Calculated properties

| Formula | Space group | Case | Method | Remark | Result |
|---|---|---|---|---|---|
| uncovered monoclinic ZrO2 (-111) | - | etch step SF6(g) → F (on 1 Zr) + F (on 2 Zr) + SF4 (on 1 Zr), where the SF4 is held only through its F, with no bond from its S to the surface (SF6 breaking its S-F bond), 1.33 nm² slab cell | transition-state theory on HSE06-D3(BJ)//r²SCAN+rVV10 | not checked against measurements; its electronic state is in doubt; the path was followed in a higher electronic state | log10 r (r in s⁻¹ per free site) from the gas phase at 1 Torr, 25 °C -32.2; log10 r (r in s⁻¹ per free site) from the gas phase at 1 Torr, 250 °C -16.5; log10 r (r in s⁻¹ per free site) from the gas phase at 1 Torr, 600 °C -7.9; log10 k_ads→TS (s⁻¹) at 25 °C, adsorbed state as reactant -27.8; log10 k_ads→TS (s⁻¹) at 250 °C, adsorbed state as reactant -9.7; log10 k_ads→TS (s⁻¹) at 600 °C, adsorbed state as reactant 0.1 |
| SiH2F2_ad → SiHF2_ad + H_ad on RhSi(011) (MnP-type, Si-terminated, axes b < a < c) | - | - | optB88-vdW//rev-vdW-DF2 | the same calculation in rev-vdW-DF2 missed its lab check; the barrier may be too low, as DFT didn't follow the whole path | Ea from the adsorbed reactant 0.02 eV; transition-state energy referenced to the vapour-phase reactant -0.48 eV |
| gas-phase DI channel e⁻ + InHCl2 → 2e⁻ + InCl2⁺ + H | - | - | r²SCAN-D4//ωB97X-D3(BJ) | not checked against measurements | 0 K thermochemical threshold energy 10.97 eV |
| isolated system of one neutral vanadium atom and one neutral rhodium atom | - | lowest state found, referenced to the free atoms | scalar-relativistic ωB97M-V | not checked against measurements | interatomic potential energy U(r) at r = 0.25 Å 10580.2 eV; interatomic potential energy U(r) at r = 0.3 Å 6938.6 eV; interatomic potential energy U(r) at r = 0.35 Å 4643.5 eV; interatomic potential energy U(r) at r = 0.4 Å 3241.6 eV; interatomic potential energy U(r) at r = 0.45 Å 2329.5 eV; interatomic potential energy U(r) at r = 0.5 Å 1713.6 eV |
| reaction LaOCl(g) + e⁻ → LaCl⁻(g) + O(g) | - | - | r²SCAN-D4//ωB97X-D3(BJ) | not checked against measurements | 0 K thermochemical threshold energy 6.73 eV |
| [Fe(NO3)(H2O)5]²⁺(aq) | - | pentagonal bipyramidal, sextet, ligand bound by 2 O; ligand, in any protonation state: nitrate | B3LYP-D4/C-PCM with no outer waters | - | distance from the iron center to the ligand's closest coordinating oxygen 2.184 Å; longest bond length from Fe to the ligand's O 2.199 Å; length of the shortest Fe–OH₂ bond 2.036 Å; Fe–H2O bond length (max) 2.145 Å |
| SrTiO3 crystallized in a perovskite lattice | - | (110) film clamped to the lattice of LaNiO3, space group Imma, pseudocubic axes a ≤ b | DFT (LDA) | the same calculation in PBEsol on the r2SCAN+rVV10 structure missed its lab check | aa component of the electronic dielectric tensor 6.39; ε^∞_bb 6.39; ε^∞_cc 6.34 |
| interstitial O atom at the TiN(111)/Al3Sc(111) coincidence interface with N termination on the TiN side | - | Γ = 1/0.87 atoms/nm², 1:4 interface supercell, twisted by 0°, TiN lattice strained -3.4% and -3.4% | DFT-r2SCAN | not checked against measurements; an idealized interface, with no sites tried inside the TiN; the fracture surfaces are metastable; the conductor would break within itself first | free-surface segregation energy from an interstitial site in bulk Al3Sc (negative if bound), solute on the Al3Sc fracture surface -1.69 eV |
| lanthanum palladium sulfide (LaPd3S4) | Pm-3n | relaxed using the r2SCAN functional | DFT-r2SCAN | - | Fermi velocity averaged over the Fermi surface 3.52 ×10⁵ m/s |
| a-InGaZnO (In:Ga:Zn = 1:1:2) with one O atom replaced by N | - | EF = EC, referenced to ½N2 and ½O2, O site with neighbors Zn (1.93 Å), Zn (2.01 Å), In (2.08 Å) and Zn (2.11 Å) in the pristine host | HISS | a learned potential made the glass; not checked against measurements, and a related check on crystals missed; one site in one model | formation energy at charge +1 6.25 eV; formation energy at charge -1 3.98 eV |
| single F atom inserted into amorphous WSi2 | - | in one cell, at the highest saddle of the easiest endless path, with nearby atoms Si 1.70, W 2.15, Si 2.49 Å away, without zero-point energy | RPBE on rescaled r²SCAN geometries | not checked against measurements; an unconverged hop may be higher; for H in metallic glasses such barriers are mostly above the measured ones; a learned potential made the glass | energy barrier to permeation per permeating atom measured from gas-phase F2 0.12 eV |
| gaseous MgBr(NH2) | - | name: amidobromomagnesium | ωB97M-V without VV10//ωB97X-D3(BJ) | not checked against measurements | static isotropic electronic polarizability α_iso 8.22 Å^3 |
| gaseous PMe2 | - | name: dimethylphosphorus | B2GP-PLYP-D3(BJ)//ωB97X-D3(BJ) | not checked against measurements | vertical ionisation energy (VIE) 8.13 eV; adiabatic IP 7.92 eV; vertical EA 0.42 eV; electron affinity (adiabatic) 0.51 eV; anion VDE 0.53 eV |
| amorphous In-Ga oxide (In:Ga = 1:1) | - | O atom (bonded to 3 Ga; 3.81 Å from the defect) at interstitial H (charge +1; as a hydroxyl; nearest metals In at 2.7 Å, Ga at 2.7 Å, In at 2.7 Å, Ga at 2.8 Å and In at 2.9 Å) | DFT-r2SCAN | not checked against measurements; a learned potential made the glass; includes a lasting rearrangement of the glass; without the cell's charged background, about 0.2 eV higher per unit of positive charge; with the core hole its sign may differ | O 1s XPS binding energy shift (initial-state approximation) referenced to the mean of all O sites in the defect-free film 0.64 eV; O 1s BE shift (initial state only, same atom, defective minus pristine) 0.17 eV |
| Mo self-diffusion along the coincidence interface of Mo(110) with Ru(0001) | - | CSL-type match of 15:16 surface cells, in-plane rotation 24.7°, Ru strain 3% and 0.9% | DFT-PBEsol | the same calculation in r2SCAN missed its lab check; an idealized interface; metastable, as the host can rebuild around the defect; may depend on the cell's width | activation energy in the easiest direction minus the bulk value -1.04 eV |
| low-density amorphous structure of InGaZnO4 at 5.24 grams per cubic centimetre | - | O atom (bonded to 1 In and 2 Ga; 2.70 Å from the defect) at an O vacancy holding one H (charge -1; as H on metal; the missing O was bonded to 1 In, 1 Ga and 1 Zn; nearest metals Zn at 1.6 Å, Ga at 2.1 Å, In at 2.7 Å, In at 3.6 Å and In at 3.7 Å) | DFT-r2SCAN | such values missed their lab check; a learned potential made the glass; metals trap two of the electrons, and in HSE06 such forms are almost never as stable as charge +1; includes a lasting rearrangement of the glass | ¹⁷O NMR quadrupolar coupling parameter C_Q 5.90 MHz; asymmetry parameter of the nuclear quadrupole interaction 0.36 |
| isolated system of one neutral sodium atom and one neutral nickel atom | - | lowest-lying state found, rV(r)/(Z_1Z_2) in atomic units | scalar-relativistic r²SCAN | not checked against measurements | V(r)/[Z₁Z₂e²/(4πε₀r)] at a separation of 1 Å 0.0106; V(r)/[Z₁Z₂e²/(4πε₀r)] at a separation of 1.1 Å 0.00703; V(r)/[Z₁Z₂e²/(4πε₀r)] at a separation of 1.2 Å 0.00467; V(r)/[Z₁Z₂e²/(4πε₀r)] at a separation of 1.3 Å 0.00312; V(r)/[Z₁Z₂e²/(4πε₀r)] at a separation of 1.4 Å 0.00210; V(r)/[Z₁Z₂e²/(4πε₀r)] at a separation of 1.5 Å 0.00142 |
| the gas-phase protolysis MoH2Cp2 + HI → MoHCp2I + H2 | - | - | r²SCAN-D4//ωB97X-D3(BJ) | the same calculation in ωB97M-V missed its lab check on activation energies | 298 K activation enthalpy for the singlet channel measured from the separated-reactant asymptote 64.0 kJ/mol |
| otherwise H-covered Ge(110) | - | reaction SiH2Cl2(g) → SiHCl2* + H* (dissociative adsorption) at two bonded surface atoms (bare Ge and bare Ge), 1.36 nm² cell | transition-state theory on HSE06-D3(BJ)//r²SCAN+rVV10 | r2SCAN+rVV10 missed its lab check on barriers | log10 r (r in s⁻¹ per free site), from the gas phase at 1 Torr and 300 °C -1.5; log10 r (r in s⁻¹ per free site), from the gas phase at 1 Torr and 400 °C -1.1; log10 r (r in s⁻¹ per free site), from the gas phase at 1 Torr and 500 °C -0.8; log10 k_ads→TS (k in s⁻¹) at 300 °C 4.9; log10 k_ads→TS (k in s⁻¹) at 400 °C 5.8; log10 k_ads→TS (k in s⁻¹) at 500 °C 6.6 |
| gaseous Zr(OEt)2 | - | name: diethoxozirconium | binary-encounter-Bethe (BEB) theory on Hartree-Fock orbitals with an ωB97M-V threshold | not checked against measurements; Hartree-Fock's electronic state may differ from DFT's; a ground state's spin is unsure; spin-contaminated | peak electron-impact TICS 19.1 Å²; E(σ_max) for electron-impact ionization 74 eV |
| Ta3N5 | Cmcm | S on N's site, on the 8f site with 3 Ta neighbours at a mean 2.01 Å | DFT-HSE06 | a further charge may be stable; this method missed its lab check | max. stable charge state q 1 e; lower end of the stable charge-state range 0.00 e |
| monoclinic Hf0.5Zr0.5O2, space group P21/c, doped with calcium (6.25% of cation sites) and containing 3.12% compensating oxygen vacancies | - | epitaxially strained to the (111) plane of the polar phase at +2% biaxial strain, in its own lowest-energy orientation, single Hf15Zr15Ca2O62 SQS | r²SCAN+rVV10 | - | mean Born effective charge on Ca atoms 2.59 e; mean Born effective charge on Hf atoms 5.14 e; mean Born effective charge on Zr atoms 5.20 e; mean Born effective charge on O atoms -2.59 e |
| CuAu-ordered GaAlAs2 | P-4m2 | interstitial Ru, an ordered alloy | DFT-HSE06 | a lower state may be missing; this method missed its lab check on levels | FWHM at 300 K of the luminescence from electron capture by a centre of charge +1 0.25 eV |
| the reaction RuCl2(CO)3* + Si(CH3)3* → RuCl(CO)3* + SiCl(CH3)3* on Ru(0001) | - | - | r²SCAN+rVV10//rev-vdW-DF2 | the same calculation in rev-vdW-DF2 missed its lab check; an earlier saddle may be higher | activation energy relative to the separately adsorbed reactants 1.57 eV |
| gaseous TiF3 | - | - | ωB97X-D3(BJ) | - | total dipole moment 0.01 D |
| quartz (SiO2) | P3_221 | aluminum–copper defect pair (Al_Si–Cu_i), charge +1, spin 1/2, about C1 symmetry, nucleus: O with 2 Si at 1.68 Å and 1 Cu at 1.92 Å, 1.92 Å from the atom with the most spin | r²SCAN on HSE06 geometries | in a test radical the isotropic part was over 25% off the all-electron value | a_iso(¹⁷O) -26.6 MHz; ¹⁷O dipolar hyperfine coupling T (A∥ = a_iso + 2T) -8.30 MHz |
| gaseous NiCl(NH2) | - | name: amidochloronickel | r²SCAN-D4//ωB97X-D3(BJ) | the singlet is spin-contaminated, so the true gap is probably about twice this | ΔE(triplet → singlet) excluding zero-point energy 0.47 eV |
| elementary step Al(CH3)3* + * → Al(CH3)2* + CH3* on Mo(111) | - | - | optB88-vdW//rev-vdW-DF2 | the same calculation in rev-vdW-DF2 missed its lab check | Ea from the adsorbed reactant 0.47 eV; transition-state energy referenced to the vapour-phase reactant -2.47 eV |
| a-Si:H (10% H, H12Si108 cell) | - | one H2O molecule, most stable site in a single supercell, center 2.81 Å from the nearest unperturbed host atom, shortest guest–host distance d(H–Si) = 2.52 Å | PBE0-D3(BJ) on r²SCAN+rVV10 geometries | not checked against measurements; a learned potential made the glass; for the intact gas, which may also react with the glass | energy of solution from the gas phase (negative if energetically favourable) -0.21 eV |
| TaSi2 | P6222 | F trapped at a vacancy of Ta, F next to 2 Si, including the vacancy's formation, F taken from F2 gas, removed Ta referred to the pure element | PBEsol on rescaled r²SCAN geometries | not checked against measurements | heat of solution without zero-point correction 1.86 eV; solution energy with zero-point vibrational energy (ZPVE) evaluated at the r2SCAN level 1.88 eV |
| indium phosphide (InP) | F-43m | substitutional Ge on the P site at the (111) intrinsic stacking fault, charge state -1 | HSE06 on r²SCAN geometries (VASP) | not checked against measurements; uncertain by about 0.005 eV from the potential step across the fault | dopant segregation energy at the site closest to the fault plane, taken from the side of the polar fault with the lower dopant energy, negative values meaning segregation is favored 0.027 eV; dopant segregation energy at the most favorable site near the fault, taken from the side of the polar fault with the lower dopant energy, negative values meaning segregation is favored 0.005 eV |
| 4-layer WSe2 slab with the stacking sequence AbA BcB CbC BcB | - | registry given bottom first, anions in caps | DFT (LDA) | not checked against measurements | ⟨φ⟩_2 − ⟨φ⟩_1 (layer averages of the electrostatic potential at the atoms, numbered from the lowest layer) -50.6 mV; ⟨φ⟩_3 − ⟨φ⟩_2 (layer averages of the electrostatic potential at the atoms, numbered from the lowest layer) -1.3 mV; ⟨φ⟩_4 − ⟨φ⟩_3 (layer averages of the electrostatic potential at the atoms, numbered from the lowest layer) -13.2 mV |